SiC (P3m1, No. 156) | M11-L | electron band mass: 0.41 m_0; vs measured: SiC (phase not stated): electron mass 0.6 m_e (mean value)
LaFe4Al8 (I4/mmm, No. 139), at 5 GPa | r2SCAN meta-GGA | density of states within about 0.4 eV of the Fermi energy: 0.494 states/eV per atom | spin polarisation in the vicinity of the Fermi level: -41.17 % | VRH shear modulus G: 92.05 GPa | Young's modulus (Voigt–Reuss–Hill average): 224.0 GPa | c11: 303.2 GPa | c12: 36.31 GPa
LuCoGa5 (P4/mmm, No. 123) | r2SCAN meta-GGA | mean atomic volume: 16.4 Å3/atom
C16H10HgN4O2 (P-1, No. 2) | r2SCAN+D3(BJ) | electron band mass: 1.03 m_0